Calculated properties

crystal & symmetry & case & method & result \\
\hline
trigonal BaIrO$_6$Rh & P312, #149 & +1% [0001] uniaxial strain & MN15-L & DOS within ~0.2 eV of E$_F$ 0.339 states/eV per atom \\
tetragonal BaCoNiSb$_2$ & I-4m2, #119 & - & LAK & DOS within ~0.2 eV of E$_F$ 0.544 states/eV per atom; spin polarization near E$_F$ -10.64 %; largest local spin magnetic moment μ$_{spin}$ 1.769 μ_B \\
ZrTi3Si4 & Cm & +2% uniaxial strain along [100] & SG4 & DOS within ~0.2 eV of E$_F$ 0.373 states/eV per atom; strain energy 2.858 meV per atom; axial stress under uniaxial loading (tensile positive) 3.149 GPa \\
tetragonal CuInNb$_4$ & I422, #97 & - & SCAN & DOS within ~0.2 eV of E$_F$ 0.810 states/eV per atom \\